At the r²SCAN+D3(BJ) level, the (11-20) surface of SrMgGa4 (P-6m2) (11.0 Å film) shows a calculated bandgap of 0.00 eV.
At the optB88-vdW level, the (100) surface of SrHfIr2Al (I-4m2) (12.7 Å film) shows a calculated bandgap of 0.00 eV.
According to SG4, Ca4Se3 (#166) has a calculated bandgap of 0.00 eV.
At the HSE06 level, Sr8Si3GeO16 (P1) shows a calculated bandgap of 6.02 eV.
According to PBEsol, Bi4Pt3Te2 (#157) has a calculated bandgap of 0.00 eV.
According to HSE06, the (010) surface of BaPt2GeBi (P21/m) (7.0 Å film) has a calculated bandgap of 0.00 eV.
According to HSE06, ordered Hf0.25Zr0.75CoNiIn (#215) has a calculated bandgap of 0.00 eV.
At the HSE06 level, Lu4O4Te3 (#12) shows a calculated bandgap of 0.89 eV.
At the r2SCAN level, BeS2Zn (#33) shows a calculated bandgap of 4.03 eV.
According to HSE06, ordered GaP0.8Sb0.2 (#8) has a calculated bandgap of 1.48 eV.
At the r²SCAN+SOC level, the (100) surface of InScSr (#129) (4.9 Å film) (remark: doubtful: the gap is so narrow that the bands may be crossed or inverted) shows a calculated bandgap of 0.07 eV.
According to r2SCAN, a (110) film of SnAs (about 12 Å thick) has a calculated bandgap of 0.00 eV.